thermal ALD of Ir on Ir(111) using CpIr(1,3-butadiene) and CH₃CH₂OH (doses: 10 Pa for 2 s then 100 Pa for 10 s, with 5 s purges) was studied in a mean-field microkinetic model on rev-vdW-DF2 (worse than guessing on published processes) (remark: this model missed its lab check; the model has no sink for the precursor's carbon, so any that stays limits growth; no growth of Ir, with solid C favoured; that may be false, as this functional puts deposition too far uphill; not yet steady), where its net GPC (Ir, 100 °C) equals 0.0056 atoms/nm².